| Compound | Symmetry | System | Theory | Result |
|---|---|---|---|---|
| SmPdGa | Pnma | (100) surface, ending in Sm over Ga | r2SCAN | out-of-plane displacement of outer samarium atoms (positive away from the slab centre) -0.26 Å |
| orthorhombic palladium boride (Pd3B) | Pnma | (100) surface, outermost layer Pd, subsurface B | r2SCAN | out-of-plane displacement of outer palladium atoms (positive away from the slab centre) -0.24 Å |